First-principles data

compound  symmetry  method  theoretical bandgap [eV]
SnGeO4  Cmmm  PBEsol0  3.26
Nb-V-Mo compound Nb2V3Mo2  R-3m  HSE06  0.00
Sc3NiCu2Al3  P-62m  PBEsol+DMFT  0.00
CH3Br  P2_1/c  HSE06+D3(BJ)  5.63
TiSTe  P3m1  LDA  0.00
Ag5CuO2Te  P4/mmm  HSE06  0.00
In2NAs  P3m1  HLE17  0.00
Cr2TaMoC4  Pmm2  PBEsol  0.00
SrLa2HfO6  R-3  HSE12  5.94
CsH3Cd2S2O10  C2/m  HSE06  4.96
Sn2Zn2SeTe3  P3m1  rev-vdW-DF2  0.44
C2H6N10S2  P-1  HSEsol  3.38